DFT results

rev-vdW-DF2 run on SiOC(CH3)(CHC(CH3)(O)) adsorbed on the Si termination of PtSi(011) (unit cell with b < a < c) finished: O-Si bond length within the adsorbate = 1.65 Å
rev-vdW-DF2 run on SiH2OCH(CH2N(CH3)2)(CH3) adsorbed on Ni(111) finished: O-Si bond length within the adsorbate = 1.65 Å, longest Si-H bond length within the adsorbate = 1.74 Å